| compound | symmetry | system | method | remark | classical capture barrier from the configuration-coordinate curves (electron capture at charge 0) [eV] |
|---|---|---|---|---|---|
| monoclinic HfO2 | P21/c, #14 | fluorine substituting for oxygen (F_O), O site, CN = 3 (Hf), d_avg = 2.08 Å, M = 1 μB (q = 0), 0 μB (q = -1) | hybrid DFT (HSE06) | such barriers missed their lab check, and real ones can be far lower | 0.14 |